Computed values

When WNbN2I2 (Cm, #8) is calculated with LDA, the N(E) within ~0.2 eV of EF is 0.333 states/eV per atom.

We ran PBEsol on the (10-11) Al4Ag surface (R-3m, #166) (7.5 Å thick) (remark: doubtful) and found that its N(E) within ~0.2 eV of EF is 0.313 states/eV per atom.